Simulation summary

compound  symmetry  case  functional  calculated band gap [eV]
BiCsF6  R-3  -  r²SCAN+rVV10  3.4
Pd3Pt2Fe4Mn  Pm  -  r2SCAN meta-GGA  0.0
α-Ge3N4  -  -  GLLB-SC  3.8
Al2YLaO6  R32  biaxially strained by +2% in the (0001) plane, cell otherwise fixed  GGA-PBE  4.5